Calculated properties

HSE predicts that Ba2Sr4N3H3 (C2/m) has an average distance between Ba and its 6 nearest neighbours of 2.830 Å and an average distance between Sr and its 6 nearest neighbours of 2.726 Å. HSE predicts that Ba2Sr3SnS6 (C2) has an average distance between Ba and its 6 nearest neighbours of 3.137 Å and an average distance between Sr and its 6 nearest neighbours of 3.044 Å.